Computed values

r2SCAN meta-GGA run on Cs₈Cd₇In₈MoF₄₈ [Cm] finished: formation energy = -2.77 eV per atom
r2SCAN+rVV10 run on Bi₂₄OsSb₇S₄₈ [P1] finished: formation energy = -0.36 eV per atom
HSE06 hybrid DFT run on Sr2Al2O5 [Ima2] finished: formation energy = -3.03 eV per atom
r2SCAN meta-GGA run on Hf₄TlN₂ [Cmcm] finished: formation energy = -1.05 eV per atom
r2SCAN meta-GGA run on Nb₇Mo [P6̄m2] finished: formation energy = 0.34 eV per atom
r2SCAN+rVV10 run on Nb2F5 [Im-3m] finished: formation energy = -3.06 eV per atom
r2SCAN meta-GGA run on NaPd₃Si₂ [Imm2] finished: formation energy = -0.63 eV per atom
r2SCAN meta-GGA run on Ag₆GeO₄(SO₄) [I4₁/amd] finished: formation energy = -0.86 eV per atom
r2SCAN meta-GGA run on CoIr₂Te₆ [C2/m] finished: formation energy = -0.25 eV per atom
DFT (PBEsol) run on Sc3AsS [Pnma] finished: formation energy = -1.44 eV per atom
r2SCANh run on Ga₃₆SbN₃₅ [P3m1] finished: formation energy = -0.58 eV per atom
HSE06 hybrid DFT run on La₃Al₅O₁₂ garnet finished: formation energy = -3.31 eV per atom